Calculated properties

formula & space group & system & method & remark & result & expt. \\
\hline
CrKSeTe & R3m, no. 160 & (11-20) slab, d_slab = 3.9 Å & PBEsol & - & maximum local spin moment 2.914 Bohr magnetons & - \\
Ti2Zr2C3N & R-3m, no. 166 & (11-20) slab, d_slab = 6.3 Å & PET-OMAD-S (machine-learned potential) & - & specific surface energy 3.13 J/m² & - \\
ZnFe8 & I4/mmm, no. 139 & Zn(Fe)^0 center (14-fold site), zinc-rich, 27 atoms/cell & SevenNet-0 (machine-learned potential) & - & E_f -0.44 eV & - \\
Ni5Rh4Co2 & P-1, no. 2 & - & PBEsol & - & formation enthalpy 0.05 eV atom⁻¹ & - \\
iron monoaluminide (FeAl) & Imma, no. 74 & (001) slab, d_slab = 4.1 Å & PBEsol & - & electronic density of states near the Fermi level (within about 0.2 eV) 1.106 states/eV per atom; DOS spin polarization near E_F -46.32 %; maximum local spin moment 2.022 Bohr magnetons & - \\
GaAlAuRh2MnTi2 & I2_12_12_1, no. 24 & - & PBEsol & - & electronic density of states near the Fermi level (within about 0.4 eV) 0.466 states/eV per atom; ΔH_mix relative to Ti2MnRh2AuGa2 (P-4m2) and Ti2MnRh2AuAl2 (P-4m2) 0.059 meV/atom & - \\
Ga2Mo3TiC2 & P3m1, no. 156 & - & PBEsol & - & formation enthalpy -0.40 eV atom⁻¹ & - \\
NaLiBe2As2 & P-3m1 & neutral Na vacancy, 54-atom cell & r²SCAN & - & mean outward displacement of first-shell atoms from the defect site 0.005 Å; maximum host-atom displacement 0.071 Å & - \\
Bi5Se8 & F-43m, no. 216 & - & r²SCAN & - & formation enthalpy -0.32 eV atom⁻¹ & - \\
germanium(IV) sulfide (GeS2) & Fdd2, no. 43 & (100) slab, d_slab = 6.4 Å & N12-SX & - & computed direct band gap 2.256 eV & - \\
C15 Cr2Ti & - & - & PBEsol & - & electronic density of states near the Fermi level (within about 0.4 eV) 0.660 states/eV per atom & - \\
AgRbO2 & Cmcm, no. 63 & (100) slab, d_slab = 11.6 Å & HISS & - & ionisation energy 5.59 eV & - \\
InGa7P5As3 & Cm & Ge substituting for Ga (site 6 of 7), 7.14% Ge & HSE06 & doubtful & computed largest energy gap near the Fermi level 0.916 eV & - \\
LaCa4Se5 & I4/mmm, no. 139 & (001) slab, d_slab = 14.8 Å & HISS & - & computed bandgap energy 0.00 eV & - \\
CsRbLi2Mo2O8 & P3 & - & TASK & doubtful & hole conductivity effective mass (directional harmonic mean) 6.419 m0 & - \\
Zn2Cd2SeTe3 & C2, no. 5 & S(Te) center (site 1 of 2), 1/12 substitution & r2SCAN+SOC & doubtful: it includes the strain energy of another functional's geometry & energy of substitution -0.40 eV & - \\
ordered IrIn0.5Ga0.5 & P4/mmm, no. 123 & (110) slab, d_slab = 10.5 Å & PBEsol & - & electronic density of states near the Fermi level (within about 0.2 eV) 0.562 states/eV per atom & - \\
AlB2-type titanium diboride & - & Cr(Ti) center, 12.5% Cr substitution & PBEsol+DMFT & - & largest screened d-shell local moment in the paramagnetic phase 0.531 Bohr magnetons; max. instantaneous d moment 2.007 Bohr magnetons & - \\
Ga2MgGeO6 & C2/c, no. 15 & (100) slab, d_slab = 8.3 Å & r²SCAN & - & specific surface energy 0.31 J/m² & - \\
MgZr & P4/nmm & (110) surface, 10.8 Å film & vdW-DF3-opt1 & - & E_vac − E_F 3.70 eV & - \\
Ru2Mg2P & C2/m, no. 12 & H(i)^0 center, 30-site supercell & LDA & - & electronic density of states near the Fermi level (within about 0.4 eV) 0.358 states/eV per atom & - \\
Al5Ga2N7 & C2/m, no. 12 & - & PBEsol & - & lowest zone-center optical phonon frequency (negative if imaginary) 191.5 cm⁻¹ & - \\
CuSnSb2 & I-42d & - & PET-OMAD-S (machine-learned potential) & - & formation enthalpy 0.13 eV atom⁻¹ & - \\
Mn4Ir3PtSn4 & P-43m & - & PBEsol & not the ground state & magnetization M 1.11 μB/atom & - \\
AlNi3Ru2Si4 & Cmmm, no. 65 & - & MACE-MPA-0 (machine-learned potential) & - & atomic volume 11.9 Å³ per atom & - \\
Pd9HfMg2 & P4/mmm, no. 123 & In(Mg) center, 1/4 substitution & r2SCAN+SOC & - & electronic density of states near the Fermi level (within about 0.4 eV) 0.700 states/eV per atom & - \\
carborundum (SiC) & Cm, no. 8 & (010) slab, d_slab = 7.4 Å & WC & doubtful: it includes the strain energy of another functional's geometry & specific surface energy 1.38 J/m² & SiC (hexagonal, P63mc): mean surface energy = 3 J/m² \\
Ca2MgPd2 & Immm & (100) surface, 4.3 Å film & r²SCAN & - & specific surface energy 0.86 J/m² & - \\
Zn4Mg4TeSe7 & Pm, no. 6 & - & PBEsol & - & formation enthalpy -0.89 eV atom⁻¹ & - \\
RbCsO2Cl & Cm, no. 8 & (010) slab, d_slab = 7.3 Å & mBEEF & doubtful: the cells may differ in a second way, such as a distortion that only some of them made, so their differences needn't come from the stated change & electronic density of states near the Fermi level (within about 0.2 eV) 1.136 states/eV per atom & - \\
Sn8Cu3Au5 & P3m1, no. 156 & N(i)^0 center, 48-atom simulation cell, with respect to the elemental phases & SOGGA & doubtful: it includes the strain energy of another functional's geometry & E_f 1.90 eV & - \\
B2NP & P-4m2, no. 115 & (100) slab, d_slab = 7.2 Å & TPSS & doubtful: it includes the strain energy of another functional's geometry & specific surface energy 1.25 J/m² & - \\